Calculated properties

monoclinic Sc3Cu3Se4S2 (Cm, monoclinic) was studied in DFT (LDA) (remark: doubtful: it includes the strain energy of another functional's geometry), where its ScCuSe2–ScCuS2 mixing energy (P3m1 endmembers as reference) equals 3.092 meV per atom.